First-principles data

DFT (r2SCAN) gives K2MgOs3O12 [R-3m] a mean atomic volume of 14.8 Å³/atom.
r2SCAN+rVV10 predicts that BaIn2Te4 [P4/nbm] has a mean atomic volume of 37.5 Å³/atom.
DFT (r2SCAN) gives MnNiPd6 [P4/mmm] a mean atomic volume of 14.4 Å³/atom.
DFT (r2SCAN) predicts that Li2AgScF6 [R3] has a mean atomic volume of 11.8 Å³/atom.
r2SCAN+U predicts that Mn2Ti3Sn(PO4)6 [R3] has a mean atomic volume of 12.7 Å³/atom.
r2SCAN+rVV10 gives AlTe [Fmm2] a mean atomic volume of 31.7 Å³/atom.
r2SCAN+rVV10 gives La6ZnSb2 [P-62m] a mean atomic volume of 32.5 Å³/atom.
DFT (r2SCAN) predicts that Li3Pb2NpS6 [C2/m] has a mean atomic volume of 22.4 Å³/atom.